Simulation summary

| Compound | System | Method | Remark | Result |
|---|---|---|---|---|
| H-terminated Si(110) (one H per top-layer Si atom) | surface Si atom (bonded to 3 Si, and to O and Ru of the adsorbate; 2.0 Å below the adsorbate-free surface's top heavy atom) beside reacted RuO4 (split into HO3Ru (with H from the slab, on Si) and O (on Si)), surface coverage 0.80 nm⁻² | HSE06 ΔSCF on r²SCAN+rVV10 geometries | its lab check passed, but had no case like this; other products may be lower | core-level Si 2p3/2 binding energy (from the vacuum level of the adsorbate-free surface, calibrated to one measured line) 104.66 eV; core-level Si 2p3/2 binding-energy shift (relative to the substrate's own line) 0.70 eV |
| fluorinated monoclinic HfO2(-111), with 18.3 F per nm² | Si atom (bonded to O and 3 C) of intact adsorbed SiMe3(OMe), coverage 0.76 per nm² | r²SCAN ΔSCF on r²SCAN+rVV10 geometries | its lab check passed, but had no case like this; the surface is metastable, as it has a lower form; a bond of the surface opens | core-level Si 2p3/2 binding energy (from the vacuum level of the adsorbate-free surface, calibrated to one measured line) 108.13 eV |